Calculated properties

Cu2RuWO6 in C2/m; r²SCAN; largest atomic moment 0.95 μB; magnetisation 0.00 T; lead of parallel spins over the best other order -9 meV per magnetic atom
Pt3S2 in R-3m; r2SCAN+rVV10; density 12.60 g/cm³; energy above competing phases 138 meV/atom; cohesive energy 5.18 eV/atom; states at Fermi level 0.24 per eV per atom
tetragonal YNi₉In₂ in No. 127; PBEsol+DMFT at 600 K with a fixed double counting, paramagnetic; paramagnet's gap by DMFT 0.0 eV; mass enhancement by DMFT 1.68; electronic heat capacity coefficient γ by DMFT, per formula unit 53.1 mJ/(mol K²); largest instantaneous local moment along one axis by DMFT 1.02 μB; paramagnet's largest lasting local moment along one axis by DMFT 0.20 μB
cubic Co₂Pd₆B in No. 225, double counting: fixed, bands: pbesol, kelvin: 600; PBEsol+DMFT at 600 K with a fixed double counting; magnetic ions' share of the states at the poorer edge of the gap by DMFT, taken as 0 if there is no gap or a wide band sets it 0.00 %
monoclinic Sc₃Se₅ in No. 12; r2SCAN+rVV10; density 4.59 g/cm³; cohesive energy 5.08 eV/atom
trigonal TaSiO₄ in No. 150; r²SCAN; calculated band gap 1.31 eV
RbBaNbO4 in P212121; G0W0 with the Bethe-Salpeter equation (from r2SCAN); calculated optical gap by G0W0 and the Bethe-Salpeter equation 5.76 eV; energy of the lowest direct exciton by G0W0 and the Bethe-Salpeter equation 5.76 eV; calculated binding energy of the exciton that the optical gap counts 0.92 eV
orthorhombic BaCr₂Te₄ in No. 62; r2SCAN+rVV10; formation energy -0.90 eV/atom
tetragonal HfMoCo₄Al₂ in No. 123; r²SCAN; largest atomic moment 1.17 μB; magnetisation 0.44 T; size of the spin polarisation at Fermi level 97 %; lead of parallel spins over the best other order 110 meV per magnetic atom
orthorhombic Th₂IrCd in No. 63; r²SCAN; net magnetic moment 0.00 μB/atom
Mn2CuGa in P4/mmm; r²SCAN; largest atomic moment 3.73 μB; magnetisation 0.00 T; size of the spin polarisation at Fermi level 0.00 %; lead of parallel spins over the best other order -13 meV per magnetic atom
monoclinic Ni₂IrO₅ in No. 14; r2SCAN+U; volume 9.8 Å³/atom
orthorhombic VNi₃P₃ in No. 55; r2SCAN+rVV10; formation energy -0.66 eV/atom
half-Heusler MgCuSb in No. 216; GGA-PBEsol; formation energy -0.29 eV/atom
monoclinic TeS₇ in No. 4, light: 450, lifetime: 1, gap: G0W0, bands: semilocal; AMSET (on r2SCAN's bands); mobility of electrons in the cell 22.3 cm²/(V s); mobility of holes in the cell 12.7 cm²/(V s)
orthorhombic SrTaCu₂As₃ in No. 17; r²SCAN; calculated band gap 0.00 eV
monoclinic ordered Mg₀.₂₅Hg₀.₇₅O in No. 5; r2SCAN+rVV10; volume 14.5 Å³/atom
rhombohedral LaY₃H₆ in No. 166; r2SCANh; density 4.74 g/cm³; energy above competing phases 25 meV/atom
cubic Zn₃Mn₅O₈ in No. 217; r2SCANh; formation energy -1.86 eV/atom
trigonal Sc₂Hf₂Mn₆NiAl in No. 164; r²SCAN; shear modulus 74 GPa; Young's modulus 174 GPa
orthorhombic ordered K₀.₇₅Li₀.₂₅Ge in No. 62, start: r²SCAN; GW (G0W0 from r2SCAN); calculated band gap 2.14 eV
YTi4N5 in P-1; r²SCAN; density 5.57 g/cm³; energy above competing phases 101 meV/atom; cohesive energy 6.53 eV/atom; states at Fermi level 0.37 per eV per atom
monoclinic Li₂CuFeRh₄O₉ in No. 8; r2SCAN+U; largest atomic moment 3.95 μB; magnetisation 0.00 T; lead of parallel spins over the best other order -27 meV per magnetic atom
orthorhombic Zn₃PtO₅ in No. 29; r²SCAN; calculated band gap 1.75 eV
trigonal YCu₅O₄ in No. 164; r²SCAN; density 6.64 g/cm³; energy above competing phases 336 meV/atom; cohesive energy 4.51 eV/atom; states at Fermi level 0.19 per eV per atom
Sr2MnO3 in Pnma; r²SCAN; bulk modulus 87 GPa
GaCrMoTe4 in C2/m; r2SCAN+rVV10; formation energy -0.26 eV/atom
triclinic Sr₂La₄Al₃Ti₂WO₁₈ in No. 2; HSE06; net magnetic moment 0.00 μB/atom
rhombohedral Lu₆HgSnO₁₂ in No. 146; HSE06; formation energy -2.98 eV/atom
triclinic BaSnSb₂S₆ in No. 2; r²SCAN; volume 27.9 Å³/atom
β-indium monoselenide; the RPA on a reaction (on r2SCAN's orbitals); energy to give off solid Se by the RPA 1.24 eV per Se atom
rhombohedral Ti₄CN₃ in No. 166; r²SCAN; formation energy -1.72 eV/atom